Simulation summary

1. hafnium ditelluride (No. 164): PBE+D3(BJ) ρ 8.371 g/cm³, mean distance to the closest neighbouring atom 2.873 Å, cell length a 3.888 Å, unit-cell parameter c 6.572 Å, average Te-site bond length (3 nearest neighbors) 2.873 Å [measured: a = 3.951, c = 6.659 Å (CdI2 type)]
2. ordered Au2Sb0.5As0.5 (No. 99): DFT (PBE) ρ 13.13 g/cm³, mean distance to the closest neighbouring atom 2.738 Å, cell length a 4.328 Å, unit-cell parameter c 6.644 Å, mean distance between the Au site and its first-shell neighbors 2.974 Å